According to r2SCAN with HSE06 band edges, a substitutional antimony impurity at the tin site (SbSn) in TiSn<sub>7</sub>O<sub>16</sub> (Immm) (Wyckoff position 4j (0.5, 0, 0.38), chemical potential limit giving the lowest defect formation energy) (remark: further charges may be stable) has an E<sub>form</sub> at the VBM (q = 0) of 0.17 eV.
According to HSE06, a tin monovacancy (VSn) in Be<sub>2</sub>SnSiAs<sub>4</sub> (I-4) has a double donor level (+/2+) above E<sub>v</sub> of 0.02 eV, a double donor level (+/2+) below E<sub>c</sub> of 1.30 eV, a transition level (2−/0) above E<sub>v</sub> of 1.20 eV and a transition level (2−/0) below E<sub>c</sub> of 0.11 eV.
At the r2SCAN+rVV10 with HSE06 band edges level, Pm-3m VRh3(100) on Pnma Cd2GeAs4(001) (remark: this method failed a lab check: a barrier's change between two metals on one substrate) shows a barrier height Φ<sub>Bn</sub> of 0.31 eV and a barrier height Φ<sub>Bp</sub> of 0.42 eV.
According to r2SCAN, La<sub>5</sub>Co (C2/m) has an EFG V<sub>zz</sub> (Co) of -7.20 ×10²¹ V/m², a Co-site field-gradient asymmetry parameter of 0.12, an absolute value of the nuclear quadrupole coupling constant of cobalt of 73.1 MHz and a frequency of the uppermost Co NQR line of 15.6 MHz.
According to r2SCAN, marcasite-type osmium ditelluride has an EFG V<sub>zz</sub> (Os) of -10.7 ×10²¹ V/m², an Os-site field-gradient asymmetry parameter of 0.65, an absolute value of the nuclear quadrupole coupling constant of osmium of 222 MHz and a frequency of the uppermost Os NQR line of 119 MHz.
According to r2SCAN with HSE06 band edges, a niobium-on-strontium antisite defect (NbSr) in monoclinic strontium metaniobate (remark: further charges may be stable) has a classical barrier ΔE<sub>b</sub> for non-radiative hole capture in the +2 charge state of 1.59 eV.
At the r2SCAN+rVV10 level, Hg<sub>2</sub>CrTa<sub>2</sub>Se<sub>6</sub> (C2/m) shows an EFG V<sub>zz</sub> (Hg) of 1.91 ×10²¹ V/m², a Hg-site field-gradient asymmetry parameter of 0.45, an absolute value of the nuclear quadrupole coupling constant of mercury of 17.9 MHz and a frequency of the uppermost Hg NQR line of 9.23 MHz.
At the r2SCAN with HSE06 band edges level, a substitutional tin impurity at the bismuth site (SnBi) in Bi<sub>2</sub>O<sub>2</sub>(SO<sub>4</sub>) (C2/c) (Δμ at the growth limit of lowest defect ΔH<sub>f</sub>) shows an E<sub>form</sub> at the VBM (q = +1) of -0.90 eV.
At the HSE06 level, a bromine interstitial (Br<sub>i</sub>) in alpha-titanium nitride bromide shows a transition level (−/+) above E<sub>v</sub> of 1.16 eV and a transition level (−/+) below E<sub>c</sub> of 0.44 eV.
At the r2SCAN+SOC level, NiRh<sub>3</sub>Ir<sub>12</sub> (P4/mmm) shows an orbital moment of Ni for c-axis magnetisation of 0.017 Bohr magnetons and a Ni orbital moment for magnetization along [110] of 0.009 Bohr magnetons.
According to r2SCAN, a neutral silicon monovacancy (VSi) in Fe<sub>2</sub>AlSi (P4/mmm) (Si-rich) has a defect formation energy without geometry optimisation of 2.37 eV.
At the r2SCAN level, La2AuSn (Amm2) shows an EFG V<sub>zz</sub> (Au) of 14.0 ×10²¹ V/m², an Au-site field-gradient asymmetry parameter of 0.48, an absolute value of the nuclear quadrupole coupling constant of gold of 185 MHz and a frequency of the uppermost Au NQR line of 95.9 MHz.
At the r2SCAN+rVV10 with HSE06 band edges level, a tetragonal BaMoO<sub>4</sub>(112)/rhombohedral TlBiS<sub>2</sub>(0001) heterostructure (remark: this method missed its lab check) shows a ΔE<sub>c</sub> (film relative to the substrate) of 1.41 eV.
According to r2SCAN, Sr<sub>6</sub>ZnOs<sub>2</sub>O<sub>12</sub> (C2/m) has an absolute value of the nuclear quadrupole coupling constant of osmium of 57.0 MHz and a frequency of the uppermost Os NQR line of 29.0 MHz.
At the r2SCAN+rVV10 level, GeI<sub>2</sub>/PdS<sub>2</sub> bilayer shows a dipole-induced potential step at the interface of -0.089 eV.
According to r2SCAN+SOC, orthorhombic MnCoGe has an orbital moment μ<sub>L</sub> of Mn for b-axis magnetisation of 0.019 Bohr magnetons and a μ<sub>orb</sub> of Mn (spins ∥ a) of 0.020 Bohr magnetons.